Computed values

## antifluorite Mg2Si
r²SCAN results
density: 2.01 g/cm3
energy above the convex hull of competing phases: -87 meV/atom
E_coh: 2.90 eV per atom
observed: density = 1.99 g/cm³ (antifluorite)